Simulation summary

r²SCAN run on PdCrAs [P-62m] finished: absorption cross section per unit volume of a small sphere in water from 400 to 700 nm = 13 μm²/μm³, absorption cross section per unit volume of a small sphere in water from 700 to 1350 nm = 4.0 μm²/μm³
r²SCAN run on In3Y2Ca [P4/mmm] finished: absorption cross section per unit volume of a small sphere in water from 400 to 700 nm = 15 μm²/μm³, absorption cross section per unit volume of a small sphere in water from 700 to 1350 nm = 4.6 μm²/μm³
r²SCAN run on CuPd3La2As4 [P-4m2] finished: absorption cross section per unit volume of a small sphere in water from 400 to 700 nm = 15 μm²/μm³, absorption cross section per unit volume of a small sphere in water from 700 to 1350 nm = 8.6 μm²/μm³
r²SCAN run on Hf4ScP5 [R-3m] finished: absorption cross section per unit volume of a small sphere in water from 400 to 700 nm = 19 μm²/μm³, absorption cross section per unit volume of a small sphere in water from 700 to 1350 nm = 9.8 μm²/μm³